{"formula": "ordered PtGe0.5Si0.5", "sg": "Cm", "xc": "DFT (LDA)", "average distance from Pt to its 10 nearest neighbors [Å]": 2.686}
{"formula": "Ge4Pd3Pt", "sg": "Pm", "xc": "DFT-PBEsol", "average distance from Pt to its 10 nearest neighbors [Å]": 2.725, "average distance from Pd to its 10 nearest neighbors [Å]": 2.723}
{"formula": "Co2IrNi4PtSi8", "sg": "Pm", "xc": "DFT-PBE", "average distance from Pt to its 10 nearest neighbors [Å]": 2.590, "average distance from Ir to its 10 nearest neighbors [Å]": 2.570}
{"formula": "Cd3Ni2Pt2Sn3", "sg": "Pm", "xc": "DFT-PBE", "average distance from Pt to its 10 nearest neighbors [Å]": 2.854}
{"formula": "GePdPtSi", "sg": "Pmn2_1", "xc": "DFT-PBEsol", "average distance from Pt to its 10 nearest neighbors [Å]": 2.697}